Calculated properties

OFR2 gives H_i^{0} in Sr2Rh4CuSb3 [P-4m2, No. 115] (pure-element reservoirs, 30-atom supercell) (remark: doubtful: it includes the strain energy of another functional's geometry) an energy of formation of -0.2 eV.
vdW-DF3-opt2 gives YSc2InN [P4/mmm, No. 123] a N(E) within ~0.4 eV of EF of 0.496 states/eV per atom.
PET-OMat-S (machine-learned potential) predicts that V_As^{0} in Pd3As [P1, No. 1] (32-atom cell, Pd-rich growth conditions) has an energy of formation of 0.5 eV.
PET-OMat-S (machine-learned potential) predicts that a neutral Sn vacancy (next to 3 Au and 3 Cu) in CoAu2CuSn4 [P3m1] (32-atom cell, from the pure elements) has an energy of formation of 1.0 eV.
r²SCAN gives La4Zn3Ga [R-3m] a K0 of 50 GPa.
r²SCAN gives Mg substituting for Al in Nb4AlC3 [P63/mmc] (16.7% Mg) a N(E) within ~0.4 eV of EF of 0.276 states/eV per atom.
HSEsol predicts that a (110)-oriented LiMoOsAl surface [F-43m, No. 216] (6.4 Å slab) has a theoretical band gap of 0.0 eV.
PBEsol+SOC predicts that TmAl3 [Pm-3m, No. 221] has a theoretical band gap of 0.0 eV.
r2SCAN+SOC predicts that a (100)-oriented Pd2CuIn surface [I4/mmm, No. 139] (4.1 Å slab) has an E_surf of 1.4 J/m2.
HSE predicts that the (10-10) surface of MgCd2Se3 [P-3m1] (6.8 Å film) has an E_surf of 0.6 J/m2.
HSE predicts that V_Pb^{0} (next to 2 S, 1 Se and 3 Te) in Pb4SSeTe2 [P2/m, No. 10] (32-atom host supercell) has a theoretical maximum gap around the Fermi energy of 1.047 eV and a theoretical E_gap (HOMO-LUMO) of 0.000 eV.
r2SCAN+rVV10 gives Ni substituting for Al in ZrPt3Al2 [P63/mmc] (1 in 12) a N(E) within ~0.4 eV of EF of 0.375 states/eV per atom.